{"compound": "a-InGaZnO4 at a low density of 4.75 g/cm³", "system": "Ga atom (bonded to 4 O; 3.63 Å from the defect) at interstitial H (charge +1; as a hydroxyl; nearest metals In at 2.5 Å, In at 2.5 Å, Zn at 2.6 Å, In at 2.7 Å and In at 2.7 Å)", "method": "r²SCAN", "remark": "not checked against measurements; a learned potential made the glass; without the cell's charged background, about 0.2 eV higher per unit of positive charge; with the core hole its sign may differ", "initial-state Ga 1s binding-energy shift (relative to its element's mean in the defect-free film) [eV]": -0.10, "initial-state Ga 1s binding-energy shift (relative to the same atom without the defect) [eV]": 0.24}
{"compound": "amorphous In-Ga-Zn oxide (In:Ga:Zn = 1:2:1)", "system": "Ga atom (bonded to 4 O; 2.99 Å from the defect) at an O vacancy holding one H (charge +1; as H on metal; the missing O was bonded to 2 In and 1 Ga; nearest metals In at 2.0 Å, In at 2.1 Å, Ga at 3.0 Å, In at 3.3 Å and Zn at 3.3 Å)", "method": "r²SCAN", "remark": "not checked against measurements; a learned potential made the glass; without the cell's charged background, about 0.2 eV higher per unit of positive charge; with the core hole its sign may differ", "initial-state Ga 1s binding-energy shift (relative to its element's mean in the defect-free film) [eV]": 0.48, "initial-state Ga 1s binding-energy shift (relative to the same atom without the defect) [eV]": 0.43}
{"compound": "amorphous In-Ga-Zn oxide (In:Ga:Zn = 1:3:2)", "system": "Ga atom (bonded to 4 O; 3.65 Å from the defect) at interstitial H (charge -1; as a hydroxyl; nearest metals Zn at 2.4 Å, Zn at 2.5 Å, Ga at 2.5 Å, Zn at 2.8 Å and In at 3.1 Å)", "method": "r²SCAN", "remark": "not checked against measurements; a learned potential made the glass; metals trap two of the electrons, and in HSE06 such forms are almost never as stable as charge +1; includes a lasting rearrangement of the glass; without the cell's charged background, about 0.2 eV higher per unit of positive charge; with the core hole its sign may differ", "initial-state Ga 1s binding-energy shift (relative to its element's mean in the defect-free film) [eV]": -0.11, "initial-state Ga 1s binding-energy shift (relative to the same atom without the defect) [eV]": -0.06}
{"compound": "non-crystalline Ga2O3", "system": "Ga atom (with a share of the trapped electrons; neighbours O at 1.89, 1.89 and 1.92 Å; nearest metal Ga at 2.44 Å; 2.37 Å from the defect) at interstitial H (charge -1; as a hydroxyl; nearest metals Ga at 2.4 Å, Ga at 2.5 Å, Ga at 2.5 Å, Ga at 2.6 Å and Ga at 2.7 Å)", "method": "r²SCAN", "remark": "not checked against measurements; a learned potential made the glass; metals trap two of the electrons, and in HSE06 such forms are almost never as stable as charge +1; includes a lasting rearrangement of the glass; without the cell's charged background, about 0.2 eV higher per unit of positive charge; with the core hole its sign may differ", "initial-state Ga 1s binding-energy shift (relative to its element's mean in the defect-free film) [eV]": 0.01, "initial-state Ga 1s binding-energy shift (relative to the same atom without the defect) [eV]": -0.18}
{"compound": "amorphous ternary oxide containing indium and gallium in a mole ratio of 1 to 5", "system": "Ga atom (bonded to 4 O; 3.58 Å from the defect) at an O vacancy holding one H (charge -1; as H on metal; the missing O was bonded to 3 Ga; nearest metals Ga at 2.1 Å, Ga at 2.2 Å, Ga at 2.3 Å, Ga at 3.1 Å and Ga at 3.7 Å)", "method": "r²SCAN", "remark": "not checked against measurements; a learned potential made the glass; metals trap two of the electrons, and in HSE06 such forms are almost never as stable as charge +1; includes a lasting rearrangement of the glass; without the cell's charged background, about 0.2 eV higher per unit of positive charge; with the core hole its sign may differ", "initial-state Ga 1s binding-energy shift (relative to its element's mean in the defect-free film) [eV]": 0.03, "initial-state Ga 1s binding-energy shift (relative to the same atom without the defect) [eV]": 0.10}
{"compound": "amorphous ternary oxide containing indium and gallium in a mole ratio of 3 to 1", "system": "Ga atom (bonded to 4 O; 3.26 Å from the defect) at interstitial H (charge +1; as a hydroxyl; nearest metals In at 2.5 Å, In at 2.7 Å, In at 2.7 Å, In at 2.9 Å and In at 3.2 Å)", "method": "r²SCAN", "remark": "not checked against measurements; a learned potential made the glass; without the cell's charged background, about 0.2 eV higher per unit of positive charge; with the core hole its sign may differ", "initial-state Ga 1s binding-energy shift (relative to its element's mean in the defect-free film) [eV]": -0.06, "initial-state Ga 1s binding-energy shift (relative to the same atom without the defect) [eV]": -0.01}
{"compound": "amorphous ternary oxide containing indium and gallium in a mole ratio of 1 to 1", "system": "Ga atom (bonded to 5 O; 2.66 Å from the defect) at an O vacancy holding one H (charge +1; as H on metal; the missing O was bonded to 2 In and 2 Ga; nearest metals In at 2.2 Å, Ga at 2.4 Å, Ga at 2.4 Å, In at 2.8 Å and Ga at 3.4 Å)", "method": "r²SCAN", "remark": "not checked against measurements; a learned potential made the glass; without the cell's charged background, about 0.2 eV higher per unit of positive charge; with the core hole its sign may differ", "initial-state Ga 1s binding-energy shift (relative to its element's mean in the defect-free film) [eV]": -0.17, "initial-state Ga 1s binding-energy shift (relative to the same atom without the defect) [eV]": -0.05}
{"compound": "amorphous In-Ga-Zn oxide (In:Ga:Zn = 5:1:3)", "system": "Ga atom (bonded to 5 O; 2.71 Å from the defect) at interstitial H (charge -1; as a hydroxyl; nearest metals In at 2.4 Å, In at 2.6 Å, In at 2.6 Å, Ga at 2.7 Å and In at 3.0 Å)", "method": "r²SCAN", "remark": "not checked against measurements; a learned potential made the glass; the structure isn't a minimum in HSE06; it may ionize in a larger cell; metals trap two of the electrons, and in HSE06 such forms are almost never as stable as charge +1; without the cell's charged background, about 0.2 eV higher per unit of positive charge; with the core hole its sign may differ", "initial-state Ga 1s binding-energy shift (relative to its element's mean in the defect-free film) [eV]": 0.27, "initial-state Ga 1s binding-energy shift (relative to the same atom without the defect) [eV]": 0.06}